With DFT (LDA), we obtain for a freestanding sheet of Sn3CuO4 (remark: doubtful) a vacuum work function of 5.03 eV.
Calculations on the (010) surface of Sc3Hf2ZrN6 (C2/m) (9.5 Å film) with HSEsol (remark: doubtful: the k-mesh, or the interpolation on it, may be too coarse) yield a vacuum work function of 2.69 eV.
Calculations on ordered AlAs0.5Sb0.5(110) (Amm2, #38) (7.7 Å thick film) with TASK yield a vacuum work function of 4.12 eV.
With HSEsol, we obtain for MgIn2(010) (Cm, #8) (8.4 Å thick film) a vacuum work function of 3.59 eV.
With DFT-r2SCAN, we obtain for InSn(11-20) (P-6m2, #187) (19.4 Å thick film) (remark: doubtful: the cells may differ in a second way, such as a distortion that only some of them made, so their differences needn't come from the stated change) a vacuum work function of 4.03 eV.
With r2SCAN+rVV10, we obtain for ZrPd2Cu(100) (I4/mmm, #139) (5.9 Å thick film) a vacuum work function of 4.26 eV.
With MS-PBEl, we obtain for a (001)-oriented slab of SrCa4Au2 (slab thickness of about 8 Å, surface indexed in the ordered cell) a vacuum work function of 2.48 eV.
Calculations on YScIrNi(110) (F-43m, #216) (4.6 Å thick film) with DFT-r2SCAN yield a vacuum work function of 3.07 eV.